Computed values

HfZrO4 in Pc, Sr on Hf's site next to W on Hf's site, polar orthorhombic phase, Hf and Zr in alternate (001) planes, charge 0 | r2SCAN meta-GGA (remark: such values missed their lab check) | O 1s XPS binding energy shift from the pristine host (initial-state approximation, one atom 1.0 Å away from the defect center) 1.44 eV | O 1s XPS binding energy shift from the pristine host (initial-state approximation, one atom 2.3 Å away from the defect center) -0.35 eV | initial-state O 1s BE shift vs. pristine bulk (one atom at 2.5 Å from the defect center, lower-valued of 2 distinct environments there) -0.59 eV | O 1s BE(defective) − BE(pristine), initial state only, 2-atom mean for the higher-valued of 2 kinds of site at 2.5 Å from the defect centre 0.76 eV | O 1s XPS binding energy shift from the pristine host (initial-state approximation, one atom 2.6 Å away from the defect center) 0.14 eV | initial-state ΔE_B(O 1s) w.r.t. perfect crystal (avg. of 2 atoms at r = 3.2 Å from defect center, lower-valued of 2 site types at this r) -0.37 eV